First-principles data

V7W5 in Cmmm, orthorhombic
functional: PET-OMat-S (machine-learned potential)
remark: without LO-TO splitting
highest zone-center phonon frequency: 289 cm-1

Sn3S2Se4 in P3m1
functional: r²SCAN+D3(BJ)
volume: 25.2 Å³/atom

Ag2HgSnSe3Te in Cm, monoclinic
functional: r2SCAN
formation energy: -0.26 eV/atom

CrB-type YGe in Cmcm, orthorhombic
functional: r2SCAN
formation energy: -1.00 eV/atom

Y4CoRhPd in P2/m, monoclinic
functional: SevenNet-l3i5 (machine-learned potential)
formation energy: -0.56 eV/atom

TiMoReS6 in P3m1, at 1 GPa
functional: r2SCAN
net magnetic moment: 0.08 μB/atom

CoCu2 in P-3m1, trigonal, (0001) biaxial strain, ε = -1.5%
functional: mBEEF
net magnetic moment: 0.58 μB/atom

Fe4Pt5Ni in P4/mmm, tetragonal, under 1.5 GPa
functional: PBEsol
calculated band gap: 0.00 eV

RbSeO4F in P-1
functional: HSE06
calculated smallest direct gap: 5.314 eV

Sr2AuAl in Amm2, orthorhombic
functional: MACE-MPA-0 (machine-learned potential)
bulk modulus: 29 GPa

TiZnAl in P6_3/mmc, hexagonal
functional: PBEsol
volume: 15.1 Å³/atom

BaMg6Cu2Au2 in Amm2, orthorhombic
functional: PET-OMAD-S (machine-learned potential)
shear modulus (Hill average): 22.77 GPa
Young's modulus (Hill average): 59.70 GPa
Poisson's ratio (Hill average): 0.311
longitudinal speed of sound in a polycrystal: 3.757 km/s
transverse speed of sound in a polycrystal: 1.968 km/s
elastic Debye temperature: 238.9 K

Ag2MgSiO4 in I-4, tetragonal
functional: SCAN
remark: doubtful
hole mass (harmonic mean over directions): 2.361 m_e

PtN2 in Pa-3, cubic, biaxially strained by +1.6% in the (001) plane, cell otherwise fixed
functional: WC
remark: doubtful
hole mass (harmonic mean over directions): 0.239 m_e

Mg2RuH6 in Fm-3m, cubic, -1% uniaxial strain parallel to [111]
functional: r2SCAN
calculated band gap: 3.51 eV

CaPb2Te3 in Immm, orthorhombic
functional: TASK
remark: doubtful
mean electron effective mass: 0.18 m_e